## GdCuO2 (P63/mmc), -3% biaxial strain in the (0001) plane
HSE06 results
remark: without LO-TO splitting
top optical phonon: 728 cm-1

## LiCuAl2S4 (I-4)
DD-RSH-CAM results
calculated smallest direct gap: 4.534 eV

## cobalt distannide (I4/mcm)
r2SCAN results
remark: without LO-TO splitting
top optical phonon: 226 cm-1

## ScZr4 (I4/m)
PET-OMAD-S (machine-learned potential) results
energy of formation: 0.01 eV/atom